DFT results

pristine monoclinic HfO₂(001), Cl atom (bonded to Zr) of intact adsorbed ZrCl4, adsorbate coverage of 0.95 per nm² by PBEsol ΔSCF on r²SCAN+rVV10 geometries (remark: its lab check passed, but had no case like this; the surface is metastable, as it has a lower form; partly dissociated, with a bond stretched by over 18%; a bond of the surface opens) => core-level Cl 2p3/2 binding energy (from the vacuum level of the adsorbate-free surface, calibrated to one measured line) 203.76 eV